First-principles data

tetragonal RuCo$_4$Ga$_3$ [P4/mmm, No. 123] by BEEF-vdW -> electronic density of states near the Fermi level (within about 0.4 eV) 0.845 states/eV per atom, spin polarization ratio near the Fermi energy 0.67 %, maximum site-projected spin moment 0.609 μB
triclinic Sn$_3$Ge$_4$ [P1, No. 1], Mn$_{Sn}$ (site 2 of 6), 1 in every 12 substituted by HISS -> electronic density of states near the Fermi level (within about 0.4 eV) 0.123 states/eV per atom, spin polarization ratio near the Fermi energy 23.22 %, net magnetic moment of the simulation cell (spin only) 3.682 μB, maximum site-projected spin moment 4.281 μB
cubic PuRu$_2$ [Fd-3m, No. 227], neutral V$_{Pu}$, 24-atom simulation cell by LDA -> electronic density of states near the Fermi level (within about 0.4 eV) 2.182 states/eV per atom, spin polarization ratio near the Fermi energy 56.23 %, net magnetic moment of the simulation cell (spin only) 26.7 μB, maximum site-projected spin moment 4.412 μB
trigonal Nb$_3$TiC$_2$Sn$_2$ [P3m1, No. 156] by HSE06 -> electronic density of states near the Fermi level (within about 0.4 eV) 0.406 states/eV per atom
tetragonal Ca$_2$Ni$_3$P$_4$ [P-4m2, No. 115] by HSE06 -> electronic density of states near the Fermi level (within about 0.4 eV) 0.348 states/eV per atom
CaCu2Al2 [I4/mmm], Ga substituting for Al, 1 in 10 by PBEsol -> electronic density of states near the Fermi level (within about 0.4 eV) 0.489 states/eV per atom
tetragonal Ag$_3$Cu$_2$ [P4/mmm, No. 123], Cd$_{Ag}$ (next to 12 Ag), 1 in every 24 substituted by vdW-DF2 -> electronic density of states near the Fermi level (within about 0.4 eV) 0.279 states/eV per atom
tetragonal TlCuF$_3$ [I4/mcm, No. 140] by PBEsol -> electronic density of states near the Fermi level (within about 0.4 eV) 0.292 states/eV per atom
tetragonal Hf$_2$SnSb$_3$ [P-4m2, No. 115], neutral C$_{i}$, 24-atom simulation cell by MS2 -> electronic density of states near the Fermi level (within about 0.4 eV) 0.313 states/eV per atom
trigonal K$_2$MgCoH$_6$ [P-3, No. 147], neutral V$_{H}$, 30-atom simulation cell by HSE06 -> electronic density of states near the Fermi level (within about 0.4 eV) 0.183 states/eV per atom
rhombohedral Sc$_4$Ag$_2$InAl [R-3m, No. 166], neutral In$_{Ag}$, 32-atom simulation cell by LDA -> electronic density of states near the Fermi level (within about 0.4 eV) 0.856 states/eV per atom
trigonal Ru$_5$Rh$_3$Co$_4$ [P3m1, No. 156], Pt$_{Rh}$ (site 3 of 3), doped with 11.1% platinum by r2SCAN -> electronic density of states near the Fermi level (within about 0.4 eV) 0.982 states/eV per atom, spin polarization ratio near the Fermi energy -15.49 %, net magnetic moment of the simulation cell (spin only) 23.01 μB, maximum site-projected spin moment 2.059 μB
orthorhombic Ti$_3$Mo$_{13}$ [Amm2, No. 38] by r2SCAN -> electronic density of states near the Fermi level (within about 0.4 eV) 0.607 states/eV per atom
cubic Ir$_3$InB [Pm-3m, No. 221] by r2SCAN -> electronic density of states near the Fermi level (within about 0.4 eV) 0.387 states/eV per atom
Sc10In3Sb3 [P-62m] by HISS -> electronic density of states near the Fermi level (within about 0.4 eV) 0.469 states/eV per atom
Co2Pt2NiRh2 [Pm] by r2SCAN -> electronic density of states near the Fermi level (within about 0.4 eV) 1.085 states/eV per atom, spin polarization ratio near the Fermi energy -37.52 %, maximum site-projected spin moment 2.086 μB
monoclinic Zr$_7$C$_3$N$_4$ [Cm, No. 8], neutral V$_{C}$ (site 1 of 3), 42-atom simulation cell by r2SCAN -> electronic density of states near the Fermi level (within about 0.4 eV) 0.259 states/eV per atom
tetragonal Y$_3$TiGa$_{12}$ [P4/mmm, No. 123] by r2SCAN+SOC -> electronic density of states near the Fermi level (within about 0.4 eV) 0.393 states/eV per atom
tetragonal Rh$_4$ZnGe$_2$ [P4/mmm, No. 123], Cd$_{Zn}$, 1 in every 4 substituted by r2SCAN+rVV10 -> electronic density of states near the Fermi level (within about 0.4 eV) 0.348 states/eV per atom
β-Ti$_3$Au, In$_{Ti}$, 1 in every 24 substituted by SOGGA -> electronic density of states near the Fermi level (within about 0.4 eV) 1.130 states/eV per atom
monoclinic Mg$_6$ZnAl [C2/m, No. 12], neutral Mg$_{Al}$, 32-atom simulation cell by r2SCAN -> electronic density of states near the Fermi level (within about 0.4 eV) 0.359 states/eV per atom
cubic MoIr$_7$ [Fm-3m, No. 225] by LDA -> electronic density of states near the Fermi level (within about 0.4 eV) 0.802 states/eV per atom
triclinic Y$_2$Nb$_2$C$_3$ [P-1, No. 2], neutral Nb$_{i}$, 35-atom simulation cell by vdW-DF3-opt1 -> electronic density of states near the Fermi level (within about 0.4 eV) 0.482 states/eV per atom
orthorhombic NbRh [Pmma, No. 51], Cr$_{Nb}$ (site 1 of 2), 1 in every 12 substituted by HSE06 -> electronic density of states near the Fermi level (within about 0.4 eV) 0.659 states/eV per atom, spin polarization ratio near the Fermi energy -1.49 %, net magnetic moment of the simulation cell (spin only) 3.185 μB, maximum site-projected spin moment 3.561 μB
triclinic TiSn$_2$PtSe$_8$ [P1, No. 1], neutral V$_{Sn}$ (site 2 of 2), 24-atom simulation cell by vdW-DF2 -> electronic density of states near the Fermi level (within about 0.4 eV) 0.297 states/eV per atom
rhombohedral Pd$_3$Cu$_4$ [R-3, No. 148], Ag$_{Cu}$ (next to 8 Cu), 1 in every 16 substituted by LDA (remark: doubtful) -> electronic density of states near the Fermi level (within about 0.4 eV) 0.597 states/eV per atom
orthorhombic TiV$_2$Si$_6$ [C222, No. 21], Nb$_{V}$, 1 in every 8 substituted by PBEsol -> electronic density of states near the Fermi level (within about 0.4 eV) 0.369 states/eV per atom
orthorhombic Ru$_6$GeSi$_5$ [Pmmm, No. 47], neutral V$_{Ru}$ (14-fold site), 24-atom simulation cell by HSE06 -> electronic density of states near the Fermi level (within about 0.4 eV) 0.221 states/eV per atom
cubic Mo$_{12}$Co$_3$Ir [Fm-3, No. 202] by PBEsol -> electronic density of states near the Fermi level (within about 0.4 eV) 1.069 states/eV per atom, spin polarization ratio near the Fermi energy -15.40 %, maximum site-projected spin moment 1.131 μB, energy relative to the composition-weighted average of Mo$_3$Ir and Mo$_3$Co in their Pm-3n forms -1.223 meV/atom
NaCl-type NpAs, Ge$_{As}$, 1 in every 16 substituted by PBEsol -> electronic density of states near the Fermi level (within about 0.4 eV) 3.145 states/eV per atom, spin polarization ratio near the Fermi energy 90.27 %, net magnetic moment of the simulation cell (spin only) 59.93 μB, maximum site-projected spin moment 3.360 μB
tetragonal Ti$_3$Ru$_2$Cu [P4/mmm, No. 123] by LDA -> electronic density of states near the Fermi level (within about 0.4 eV) 0.687 states/eV per atom
cubic Cs$_2$OsCl$_6$ [Fm-3m, No. 225] by vdW-DF2 -> electronic density of states near the Fermi level (within about 0.4 eV) 0.467 states/eV per atom, spin polarization ratio near the Fermi energy -88.22 %, maximum site-projected spin moment 1.383 μB